Compound & Space group & System & Functional & Remark & Result \\
\hline
famatinite (Cu$_{3}$SbS$_{4}$) & - & isolated Sn solute atom & r2SCAN meta-GGA & it replaces Sb & enthalpy of dissolution per solute atom at saturation -0.22 eV; solute misfit volume -2.2 Å³ per solute atom \\
γ-titanium monoaluminide & - & isolated Mg solute atom & r2SCAN meta-GGA & it replaces Ti & enthalpy of dissolution per solute atom at saturation 0.53 eV; solute misfit volume 3.2 Å³ per solute atom \\
Ru$_{9}$Zn$_{7}$Sb$_{8}$ & Fm$\bar{3}$m, No. 225 & isolated Sn solute atom & r2SCAN meta-GGA & it replaces Sb & enthalpy of dissolution per solute atom at saturation 0.32 eV; solute misfit volume 0.9 Å³ per solute atom \\
C38-type manganese aluminum germanide & - & isolated P solute atom & r2SCAN meta-GGA & it replaces Ge & enthalpy of dissolution per solute atom at saturation 0.74 eV; solute misfit volume -2.4 Å³ per solute atom \\
DyFeC$_{2}$ & Amm2, No. 38 & isolated Ti solute atom & r2SCAN meta-GGA & it replaces Fe; 4f moments left out & enthalpy of dissolution per solute atom at saturation 1.97 eV; solute misfit volume 7.3 Å³ per solute atom; magnetic moment m of the solute 0.2 Bohr magnetons \\
Ru$_{5}$Si$_{3}$ & Pbam, No. 55 & isolated Se solute atom & r2SCAN meta-GGA & it replaces Si & enthalpy of dissolution per solute atom at saturation 1.19 eV; solute misfit volume 4.0 Å³ per solute atom \\
tetragonal tungsten silicide & - & isolated Mo solute atom & r2SCAN meta-GGA & it replaces W & enthalpy of dissolution per solute atom at saturation 0.00 eV; solute misfit volume 0.0 Å³ per solute atom \\
SnGe7 & P-43m & dilute Sr solute & r2SCAN meta-GGA & it replaces Ge & enthalpy of dissolution per solute atom at saturation 3.11 eV; solute misfit volume 15.3 Å³ per solute atom \\
MnCoGe & P3m1, No. 156 & isolated Ga solute atom & r2SCAN meta-GGA & it replaces Ge & enthalpy of dissolution per solute atom at saturation 0.07 eV; solute misfit volume 0.4 Å³ per solute atom \\
FeB-type hafnium monosilicide & - & isolated As solute atom & r2SCAN meta-GGA & it replaces Si & enthalpy of dissolution per solute atom at saturation 1.03 eV; solute misfit volume 2.2 Å³ per solute atom \\
Rh$_{4}$Si$_{5}$ & P2$_{1}$/m, No. 11 & isolated Sb solute atom & r2SCAN meta-GGA & it replaces Si & enthalpy of dissolution per solute atom at saturation 1.01 eV; solute misfit volume 9.7 Å³ per solute atom \\
Y$_{3}$Rh$_{2}$Si$_{3}$ & Cmcm, No. 63 & isolated Sr solute atom & r2SCAN meta-GGA & it replaces Y & enthalpy of dissolution per solute atom at saturation 0.80 eV; solute misfit volume 6.8 Å³ per solute atom \\
TaAs & I41md & dilute Cu solute & r2SCAN meta-GGA & it replaces Ta & enthalpy of dissolution per solute atom at saturation 2.31 eV; solute misfit volume 1.3 Å³ per solute atom \\
Zr$_{5}$Te$_{4}$ & I4/m, No. 87 & isolated Cu solute atom & r2SCAN meta-GGA & it replaces Zr & enthalpy of dissolution per solute atom at saturation 1.11 eV; solute misfit volume -8.4 Å³ per solute atom \\
tetragonal Mo5Si3 & I4/mcm & dilute C solute on Si's site & r2SCAN meta-GGA & - & enthalpy of dissolution per solute atom at saturation 2.46 eV; solute misfit volume -6.1 Å³ per solute atom \\
Mo$_{3}$S$_{4}$ & R$\bar{3}$, No. 148 & isolated Bi solute atom & r2SCAN meta-GGA & it replaces S & enthalpy of dissolution per solute atom at saturation 0.57 eV; solute misfit volume 3.9 Å³ per solute atom \\
Sc$_{3}$Fe$_{2}$Si$_{3}$ & Cmcm, No. 63 & isolated Hf solute atom & r2SCAN meta-GGA & it replaces Sc & enthalpy of dissolution per solute atom at saturation 0.24 eV; solute misfit volume -2.4 Å³ per solute atom \\
Ti$_{3}$Rh$_{2}$In$_{3}$ & P$\bar{6}$2m, No. 189 & isolated Cu solute atom & r2SCAN meta-GGA & it replaces Rh & enthalpy of dissolution per solute atom at saturation 0.21 eV; solute misfit volume -0.8 Å³ per solute atom \\
pentatitanium trisilicide (Ti$_{5}$Si$_{3}$) & P6$_{3}$/mcm, No. 193 & isolated Y solute atom & r2SCAN meta-GGA & it replaces Ti & enthalpy of dissolution per solute atom at saturation 0.90 eV; solute misfit volume 11.5 Å³ per solute atom \\
beta-V2N & P-31m & dilute S solute & r2SCAN meta-GGA & it replaces N & enthalpy of dissolution per solute atom at saturation 2.60 eV; solute misfit volume 10.7 Å³ per solute atom \\
L12 Cu3Al & Pm-3m & dilute Si solute & r2SCAN meta-GGA & it replaces Al & enthalpy of dissolution per solute atom at saturation 0.15 eV; solute misfit volume -2.1 Å³ per solute atom \\
orthorhombic tungsten semicarbide & - & isolated As solute atom & r2SCAN meta-GGA & it replaces W & enthalpy of dissolution per solute atom at saturation 3.91 eV; solute misfit volume 3.8 Å³ per solute atom \\
CeRhAl & Pnma, No. 62 & isolated Sn solute atom & r2SCAN meta-GGA & it replaces Al & enthalpy of dissolution per solute atom at saturation 0.22 eV; solute misfit volume 7.5 Å³ per solute atom \\
Fe$_{2}$MnAl & I4mm, No. 107 & isolated Rh solute atom & r2SCAN meta-GGA & it replaces Fe & enthalpy of dissolution per solute atom at saturation 0.67 eV; solute misfit volume 3.6 Å³ per solute atom; magnetic moment m of the solute 0.3 Bohr magnetons \\
C40 TaSi2 & P6222 & dilute Ti solute & r2SCAN meta-GGA & it replaces Ta & enthalpy of dissolution per solute atom at saturation 0.00 eV; solute misfit volume -1.2 Å³ per solute atom; strongest impurity–vacancy binding energy (vacancy on a neighbouring site) -0.04 eV \\
Nb$_{3}$Cr$_{3}$N & Fd$\bar{3}$m, No. 227 & dilute O-on-N substitution (O$_\text{N}$) & r2SCAN meta-GGA & - & enthalpy of dissolution per solute atom at saturation 0.19 eV; solute misfit volume 0.8 Å³ per solute atom \\
YMgAg & P$\bar{6}$2m, No. 189 & isolated Si solute atom & r2SCAN meta-GGA & it replaces Ag & enthalpy of dissolution per solute atom at saturation -0.06 eV; solute misfit volume -6.9 Å³ per solute atom \\
HfMn$_{6}$Ge$_{6}$ & P6/mmm, No. 191 & isolated S solute atom & r2SCAN meta-GGA & it replaces Ge & enthalpy of dissolution per solute atom at saturation 1.92 eV; solute misfit volume 3.3 Å³ per solute atom \\
LaNiSn & Pnma, No. 62 & isolated Si solute atom & r2SCAN meta-GGA & it replaces Sn & enthalpy of dissolution per solute atom at saturation 0.76 eV; solute misfit volume -9.1 Å³ per solute atom \\
MoP & P-6m2 & dilute Si solute & r2SCAN meta-GGA & it replaces P & enthalpy of dissolution per solute atom at saturation 0.25 eV; solute misfit volume 1.2 Å³ per solute atom \\
Ta$_{3}$GaC$_{2}$ & P6$_{3}$/mmc, No. 194 & isolated P solute atom & r2SCAN meta-GGA & it replaces Ga & enthalpy of dissolution per solute atom at saturation 1.68 eV; solute misfit volume -3.2 Å³ per solute atom \\
CaGa$_{4}$ & C2/m, No. 12 & isolated Mn solute atom & r2SCAN meta-GGA & it replaces Ga & enthalpy of dissolution per solute atom at saturation 0.17 eV; solute misfit volume -2.4 Å³ per solute atom; magnetic moment m of the solute 3.8 Bohr magnetons \\